Simulation summary

Task: estimate the r²SCAN+rVV10 result for C8H14O12Sr2 (P21/c).
Answer: rigidity modulus 17.1 GPa, elastic modulus 45.1 GPa, Poisson's ratio 0.32, ρ_calc 2.35 g/cc, bulk modulus under hydrostatic loading 39.6 GPa and universal elastic anisotropy (AU) 2.2

Task: estimate the r²SCAN result for TiNb2Rh9 (P4/mmm).
Answer: rigidity modulus 155 GPa, elastic modulus 389 GPa, Poisson's ratio 0.26, ρ_calc 11.2 g/cc, bulk modulus under hydrostatic loading 266 GPa and universal elastic anisotropy (AU) 0.33